Calculated properties

Q: What does r²SCAN give for an O atom (bonded to 1 Ga and 3 Zn; 3.54 Å from the defect) at interstitial H (charge -1; as a hydroxyl; nearest metals Zn at 2.5 Å, Zn at 2.5 Å, Zn at 3.2 Å, Ga at 3.6 Å and In at 3.6 Å) in a-InGaZnO₄ (low density, 4.75 g/cc) (remark: such values missed their lab check; a learned potential made the glass; metals trap two of the electrons, and in HSE06 such forms are almost never as stable as charge +1; the sign means little, as η is near 1)?
A: The ¹⁷O C_Q is -2.50 MHz and the asymmetry parameter η of the electric field gradient tensor is 0.92.